Simulation summary

With PET-OMat-S (machine-learned potential), we obtain for Zn2Si2P3Sb (C2) (remark: without LO-TO splitting) a maximum zone-center phonon frequency (no LO-TO splitting) of 456 cm⁻¹.
Calculations on Rb2PbHfSe4 (P-1) (P-1 order) with PET-MAD-S 1.6 (machine-learned potential) yield a shear sound speed (polycrystalline) of 1.894 km s⁻¹ and a Debye temperature from elastic constants of 201.1 K.
Calculations on VNiGa (P63/mmc, hexagonal) with PBEsol yield a formation energy of -0.32 eV atom⁻¹.
Calculations on LiYbCd (P-6m2) (-4.5% uniaxial strain along [11-20], other dimensions held) with r2SCAN yield a DOS near E_F (about ±0.2 eV) of 0.668 states/eV per atom, a total energy per atom referenced to zero strain of 9.341 meV per atom and a uniaxial stress σ (positive in tension) of -2.420 GPa.
Calculations on Sr3MgFe2O9 (P-3m1, trigonal) with LAK yield a m_e* of 0.62 mₑ.
With r2SCAN, we obtain for MnFe5Ni6 (Cmmm, orthorhombic) a magnetization M of 1.84 μB/atom.
With PBEsol, we obtain for Ca2SF2 (P-3m1, trigonal) a m_e* of 0.63 mₑ.
Calculations on Y2Zr2O7 (Fd-3m) (+1.2% uniaxial strain along [001]) with SevenNet-l3i5 (machine-learned potential) yield an average volume per atom of 13.6 A^3/atom.
Calculations on In5N4P (R3m, rhombohedral) (-1% uniaxial deformation along [11-20]) with r2SCAN yield an a-axis length of 3.642 angstrom, a length of lattice vector c of 45.56 angstrom, a density ρ of 6.340 g/cm³, an average nearest-neighbor distance of 2.197 angstrom, a shortest N–neighbor distance in the first coordination shell of 2.145 angstrom and a maximum distance from N to its first-shell neighbors of 2.211 angstrom.
Calculations on Cs2SiF6 (Fm-3m, cubic) ((111) in-plane biaxial strain of +2%) with sX-LDA yield a calculated band gap of 9.19 eV.
Calculations on pyrite-type GeN2 ((001) in-plane biaxial strain of -0.5%) with r2SCAN yield a m_h* (harmonic average over directions) of 0.527 mₑ, a total energy per atom referenced to zero strain of 0.986 meV per atom and an average in-plane stress (tensile positive) of -3.247 GPa.
Calculations on CaLiGa3 (I-4m2, tetragonal) with HSE06 yield a DOS near E_F (about ±0.2 eV) of 0.337 states/eV per atom.
With r2SCAN-L, we obtain for Au2HgSiSSe3 (Cm) an average volume per atom of 25.8 A^3/atom.
Calculations on BaNiSn3 (I4mm, tetragonal) with RPA@r2SCAN yield a formation energy of -0.52 eV atom⁻¹.
Calculations on La2Ir3CdSi4 (P-4m2, tetragonal) (at a pressure of 1.5 GPa) with r2SCAN yield a DOS near E_F (about ±0.2 eV) of 0.543 states/eV per atom.
With r2SCAN, we obtain for BaCaAl4O8 (Pm, monoclinic) ((100) in-plane biaxial strain of -2.25%, no out-of-plane cell relaxation) a median optical transition energy of 12.74 eV, a total energy per atom referenced to zero strain of 13.45 meV per atom and an average in-plane stress (tensile positive) of -8.619 GPa.